{"formula": "LiFeBiNbO₆", "sg": "Pm", "case": "at the lattice parameters of LiScBiNbO₆", "xc": "GGA-PBEsol", "magnetization M [μB per atom]": 0.48}
{"formula": "Mn₄B₆O₁₅", "sg": "P1", "xc": "r²SCAN", "magnetization M [μB per atom]": 0.00}
{"formula": "manganese(II) selenide", "sg": "P6₃/mmc", "xc": "LDA", "magnetization M [μB per atom]": 0.00}
{"formula": "BaSrRu2O6", "sg": "Imm2", "case": "+1.6% biaxial strain in the (001) plane", "xc": "GGA-PBE", "magnetization M [μB per atom]": 0.39}
{"formula": "TiVO₄", "sg": "P2₁/c", "case": "uniaxial strain ∥ [100]: -1.6%", "xc": "GGA-PBE", "magnetization M [μB per atom]": 0.17}
{"formula": "Cs₃LaV₂O₈", "sg": "P2₁/m", "xc": "PBE+U", "magnetization M [μB per atom]": 0.00}
{"formula": "Mn₂AuAl", "sg": "Pmmm", "case": "+0.75% (001) biaxial strain", "xc": "r²SCAN", "magnetization M [μB per atom]": 1.77}
{"formula": "GdGaAl₂O₆", "sg": "Cm", "case": "at the lattice parameters of InGaAl₂O₆", "xc": "GGA-PBEsol", "magnetization M [μB per atom]": 0.70}
{"formula": "Fe₂PCl", "case": "two-dimensional crystal, uniaxial ε = +1% along the shortest lattice translation", "xc": "GGA-PBEsol", "remark": "doubtful: the cells may differ in a second way, such as a distortion that only some of them made, so their differences needn't come from the stated change", "magnetization M [μB per atom]": 1.09}
{"formula": "TiBrCl", "sg": "P4/nmm", "xc": "LDA+U", "magnetization M [μB per atom]": 0.67}
{"formula": "Ti₃V₃GeSi₂", "sg": "P6̄2m", "xc": "WC", "magnetization M [μB per atom]": 0.15}
{"formula": "HfVO₄", "sg": "Cmmm", "case": "uniaxial strain ∥ [100]: +1.6%", "xc": "r²SCAN+rVV10", "magnetization M [μB per atom]": 0.17}
{"formula": "Fe3Al", "sg": "Fm-3m", "case": "at 12 GPa", "xc": "revTPSS", "magnetization M [μB per atom]": 1.44, "experiment": "Fe3Al (Fm-3m) at ambient pressure: saturation moment per atom = 1.3 μB"}
{"formula": "SmLaRh2Pt2", "sg": "Imm2", "case": "-1.5% biaxial strain in the (001) plane", "xc": "GGA-PBEsol", "magnetization M [μB per atom]": 0.95}
{"formula": "Be₂CrO₄", "sg": "Pbam", "xc": "PBE+U", "magnetization M [μB per atom]": 0.00}
{"formula": "EuSi₃", "sg": "P4/mmm", "xc": "GGA-PBEsol", "magnetization M [μB per atom]": 0.00}